Compound; Space group; Method; Bulk modulus B_0 [GPa]
triclinic C11H12O5S; P-1, no. 2; r2SCAN+rVV10; 15
tetragonal NbSiY; P4/nmm, no. 129; r2SCAN; 107
monoclinic SbTe5Y5; C2/m, no. 12; r2SCAN+rVV10; 54
tetragonal Ag2NiSe4V; P-42m, no. 111; r2SCAN+rVV10; 29
SrSnB2S6; R-3; r2SCAN; 51
tetragonal HfLa2Pt4Si3; P-4m2, no. 115; r2SCAN; 145
orthorhombic C2NiTm; Amm2, no. 38; r2SCAN; 177
La2Co2O5; Pnma; r2SCAN+U; 119
monoclinic FLiNaNiO4P; P2_1/c, no. 14; r2SCAN+U; 96
monoclinic Gd2GeO5; C2/c, no. 15; r2SCAN; 75
Ti2SbS6; C2/m; r2SCAN+rVV10; 38
monoclinic C12H8FeN10; C2/m, no. 12; r2SCAN+rVV10; 21
tetragonal AuCoZr4; P4/mcc, no. 124; r2SCAN; 123
triclinic Li2C6H4O8S2·2H2O; P-1, no. 2; r2SCAN+rVV10; 29
ScHfCoNi; F-43m; r2SCAN; 127
cubic AlFeMnW; F-43m, no. 216; r2SCAN; 266